DFT results

## hydrogenated amorphous silicon carbon nitride (SiCN:H) with 39 at.% H (model composition Si36N22C28H54), reaction Si-N + H2S → Si-SH + H-N of one molecule with one Si-N bond, one scissile bond of 1.71 Å picked for a low-energy TS, attacked Si centre bearing 4 N, departing N bearing 1 H and 2 Si at 112° and 127° to the scissile bond
rev-vdW-DF2 on r2SCAN+rVV10 geometries results
remark: not checked against measurements; the glass is a bond-switching model
initial-state energy (molecule next to the bond) referenced to the free gas and the bare glass: -0.38 eV

## organosilica glass (SiCOH) with equimolar CH3 and Si (model composition Si22C22O33H66), reaction Si-CH3 + NH3 → Si-NH2 + CH4 of one molecule with one Si-CH3 bond, representative scissile bond of 1.85 Å, attacked Si center bearing 3 O and 1 C, departing C bearing 3 H and 1 Si, angled 110°, 111° and 112° from that bond
PBE0-D3(BJ) on r2SCAN+rVV10 geometries results
remark: not checked against measurements; the glass is a bond-switching model
initial-state energy (molecule next to the bond) referenced to the free gas and the bare glass: 0.14 eV

## porous organosilicate glass (SiCOH) with two methyl groups to three Si (modelled as Si27C18O45H54), reaction Si-O + HBr → Si-Br + H-O of one molecule with one Si-O bond, at one 1.63 Å bond picked for a low product, with the attacked Si bonded to 3 O and 1 C, and the leaving O to 2 Si at an angle of 151° to the bond
rev-vdW-DF2 on r2SCAN+rVV10 geometries results
remark: not checked against measurements; the glass is a bond-switching model
initial-state energy (molecule next to the bond) referenced to the free gas and the bare glass: -0.33 eV

## normal-density amorphous SiO2 generated by bond switching, reaction Si-O + NH3 → Si-NH2 + H-O of one molecule with one Si-O bond, for one representative 1.61 Å Si–O bond, attacked Si coordinated by 4 O, leaving O by 2 Si, Si–O–Si angle 132°
r2SCAN+rVV10 results
remark: not checked against measurements; the glass is a bond-switching model
initial-state energy (molecule next to the bond) referenced to the free gas and the bare glass: -0.28 eV

## amorphous hydrogenated silicon carbide (a-SiC:H) containing 42 at.% hydrogen (Si40C44H60 model), reaction Si-Si + HF → Si-F + H-Si of one molecule with one Si-Si bond, at a representative 2.4 Å Si–Si bond, attacked Si coordinated by 1 H, 1 C and 2 Si, leaving Si by 3 C and 1 Si at 89°, 111° and 119° to the bond
r2SCAN on r2SCAN+rVV10 geometries results
remark: not checked against measurements; the glass is a bond-switching model
initial-state energy (molecule next to the bond) referenced to the free gas and the bare glass: -0.33 eV

## borophosphosilicate glass (Si28B6P4O75, B:P:Si = 3:2:14), reaction Si-O + HF → Si-F + H-O of one molecule with one Si-O bond, for cleavage of one 1.63 Å bond selected for a low transition-state energy, where the attacked Si has 4 O neighbors and the departing O has 2 Si neighbors, with an Si–O–Si angle of 126°
r2SCAN+rVV10 results
remark: not checked against measurements; the glass is a bond-switching model
initial-state energy (molecule next to the bond) referenced to the free gas and the bare glass: -0.32 eV

## amorphous Si28B24N54C8H10 cell representing SiBCN with 8 at.% H, reaction Si-N + HF → Si-F + H-N of one molecule with one Si-N bond, one typical bond, r = 1.78 Å, θ(Si–N–Si) = 111°/122° to it, nearest neighbors of attacked Si: 4 N, of leaving N: 3 Si
rev-vdW-DF2 on r2SCAN+rVV10 geometries results
remark: not checked against measurements; the glass is a bond-switching model; this glass's gap and easiest reactions may be those of defects
initial-state energy (molecule next to the bond) referenced to the free gas and the bare glass: -0.38 eV

## silicon-rich hydrogenated amorphous silicon nitride (SiN:H) with 13% H (modelled as Si52N56H16), reaction Si-N + H2O → Si-OH + H-N of one molecule with one Si-N bond, at one 1.75 Å bond picked as typical, with the attacked Si bonded to 1 H and 3 N, and the leaving N to 3 Si at angles of 108° and 125° to the bond
r2SCAN+rVV10 results
remark: not checked against measurements; the glass is a bond-switching model; other bonds change too
initial-state energy (molecule next to the bond) referenced to the free gas and the bare glass: -0.62 eV

## hydrogenated amorphous silicon carbon nitride (SiCN:H) with 21 at.% H (model composition Si46N32C26H28), reaction Si-H + HF → Si-F + H2 of one molecule with one Si-H bond, at one 1.49 Å bond picked as typical, with the attacked Si bonded to H at 1.49, N at 1.87, C at 1.88 and C at 1.98 Å, and the leaving H to 1 Si
r2SCAN+rVV10 results
remark: not checked against measurements; the glass is a bond-switching model; this glass's gap and easiest reactions may be those of defects
initial-state energy (molecule next to the bond) referenced to the free gas and the bare glass: -0.50 eV

## non-crystalline CaMgSi2O6, reaction Ca-O + H2O → Ca-OH + H-O of one molecule with one Ca-O bond, one representative bond of length 2.27 Å between the attacked Ca (bound to 6 O) and the departing O (bound to 1 Si and 2 Ca, at 117° and 135° to the bond)
rev-vdW-DF2 on r2SCAN+rVV10 geometries results
remark: not checked against measurements; a learned potential made the glass; other bonds change too; the search is unsure in glasses with a metal
initial-state energy (molecule next to the bond) referenced to the free gas and the bare glass: -0.53 eV

## non-crystalline TiO2, reaction Ti-O + NH3 → Ti-NH2 + H-O of one molecule with one Ti-O bond, for one representative 1.82 Å Ti–O bond, attacked Ti coordinated by 5 O, leaving O by 2 Ti, Ti–O–Ti angle 146°
PBE0-D3(BJ) on r2SCAN+rVV10 geometries results
remark: not checked against measurements; a learned potential made the glass; other bonds change too; the search is unsure in glasses with a metal
initial-state energy (molecule next to the bond) referenced to the free gas and the bare glass: 1.13 eV

## OSG network (SiCOH) of composition Si32C16O48H32 whose bridging units are 25% CH2, reaction Si-O + HBr → Si-Br + H-O of one molecule with one Si-O bond, single site chosen for a low-energy transition state: bond length 1.64 Å, Si under attack with 3 O and 1 C neighbors, departing O with 2 Si neighbors and a bond angle of 135°
PBE0-D3(BJ) on r2SCAN+rVV10 geometries results
remark: not checked against measurements; the glass is a bond-switching model
initial-state energy (molecule next to the bond) referenced to the free gas and the bare glass: -0.15 eV